Task: estimate the DFT (r2SCAN) result for ZrTa3Ga2 in Fmm2.
Answer: E_f -0.4 eV per atom

Q: What does DFT (r2SCAN) give for Pb2Te2O7 in #8?
A: The E_f is -1.1 eV per atom.